| Compound | Space group | Functional | Optical reflectivity R at 450 nm [%] | Optical reflectivity R at 550 nm [%] | Optical reflectivity R at 633 nm [%] | Optical reflectivity R at 650 nm [%] |
|---|---|---|---|---|---|---|
| W2AlSi3 | No. 99 | r2SCAN meta-GGA | 44 | 41 | 39 | 39 |